DFT results

Mg2PdAu8 (space group C2/m); SOGGA; density of states within about 0.4 eV of the Fermi energy 0.286 states/eV per atom
VNbO4 (space group Pmma); DFT (PBEsol); theoretical band gap 0.00 eV
Ag2Cu7 (space group I4/mmm), (110) surface, 3.9 Å film; r2SCAN+SOC (remark: doubtful); density of states within about 0.2 eV of the Fermi energy 0.302 states/eV per atom
V3Pd5 (space group Cmmm), neutral V vacancy (next to 8 Pd and 4 V), 32-atom cell; DFT (PBEsol); density of states within about 0.4 eV of the Fermi energy 1.165 states/eV per atom; net spin magnetic moment per cell 0.000 Bohr magnetons; largest single-site spin moment (m_max) 0.000 Bohr magnetons
Ag6ZnGa (space group P4/mmm), Ge atom occupying a Ga lattice site (GeGa), 1 of 4 replaced; DFT-LDA; density of states within about 0.4 eV of the Fermi energy 0.307 states/eV per atom
Zr3N2S (space group P6_3/mmc), Br atom occupying a S lattice site (BrS), 1 of 6 replaced; r2SCAN+SOC; substitution energy E_sub 2.35 eV
TaAl2 (space group Pnma), Zr atom occupying a Ta lattice site (ZrTa), 1 of 8 replaced; DFT (PBEsol); substitution energy E_sub -0.66 eV
(100) Sc2Pt5Zn surface (space group Pbam), film thickness 11.1 Å; WC (remark: doubtful: it includes the strain energy of another functional's geometry); E_surf 2.35 J m-2
W3MoSSe7 (space group Pm), neutral Se vacancy defect (VSe) (site 3 of 7), supercell of 24 atoms; DD-PBE0; theoretical widest band gap in the vicinity of the Fermi level 1.022 eV; theoretical energy separation between the highest filled and lowest empty states 1.022 eV
Y6Ru5Ag (space group Immm); DFT (PBEsol); density of states within about 0.4 eV of the Fermi energy 0.640 states/eV per atom; Voigt–Reuss–Hill shear modulus 46.19 GPa; E_Hill 122.3 GPa; νH 0.324; vL (polycrystal) 4.668 km s⁻¹; transverse elastic wave velocity in the polycrystal 2.380 km s⁻¹
(100) IrCo7Ni2 surface (space group C2/m), film thickness 6.2 Å; DFT (PBEsol); E_surf 2.89 J m-2
shortite Na2Ca2C3O9, B atom occupying a C lattice site (BC) (site 1 of 2), 1 of 6 replaced; r2SCAN meta-GGA; substitution energy E_sub -0.39 eV
Pb2Sn2S3Te (space group P-1); PET-OMAD-S (machine-learned potential) (remark: without LO-TO splitting); top zone-centre optical mode 193 cm⁻¹
rhombohedral CrCl3 (space group R-3), sheet, thickness of 2 layers; r2SCAN meta-GGA (remark: doubtful); me* 5.17 mₑ
FeB (space group Cmcm), Bi atom occupying a Fe lattice site (BiFe), 1 of 12 replaced; PBEsol+DMFT; largest local d moment surviving at long times in the paramagnet 1.259 Bohr magnetons; maximum short-time (τ = 0) d-shell moment 2.060 Bohr magnetons
Y2GeCl2, sheet; DFT (PBEsol); WF 4.22 eV
(11-20) Zr2Nb2C3 surface (space group R-3m), film thickness 8.0 Å; HSE06 hybrid DFT; theoretical band gap 0.00 eV
Pt3Ag2, (0001) film, thickness: approx. 12 Å; HSE12s; theoretical band gap 0.00 eV
NbV7B8 (space group C2); r2SCAN meta-GGA; crystal density 5.979 g/cm3; nearest-neighbor distance averaged over all atoms 2.026 Å; cell length a 4.275 Å; unit-cell edge length b 16.29 Å; c 4.275 Å; β (conventional cell) 90.12 degrees
TaCuGa2 (space group P4/mmm); r2SCAN+SOC; density of states within about 0.4 eV of the Fermi energy 0.207 states/eV per atom
(110) Zr2Ru3PdSi3 surface (space group Amm2), film thickness 7.1 Å; WC; density of states within about 0.2 eV of the Fermi energy 0.687 states/eV per atom
Ca2Fe2Ge2N (space group C2/m), C atom occupying a N lattice site (CN), 1 of 4 replaced; r2SCAN meta-GGA; substitution energy E_sub 1.22 eV
LaPt2ZnSi (space group P4/nmm); rev-vdW-DF2 (remark: doubtful: it includes the strain energy of another functional's geometry); ΔHf -0.94 eV per atom
(010) α-PbO2-type MgF2 surface, film thickness 11.1 Å; DFT-LDA; E_vac − E_CBM 2.53 eV